At the r²SCAN+D3(BJ) level, an ultrathin sheet of Bi2Sb2SeTeS4 (remark: doubtful: it includes the strain energy of another functional's geometry) shows an alloy formation energy referenced to the corresponding Bi<sub>2</sub>Sb<sub>2</sub>SeTe<sub>5</sub> and Bi<sub>2</sub>Sb<sub>2</sub>SeS<sub>5</sub> sheets of -8.922 meV atom⁻¹.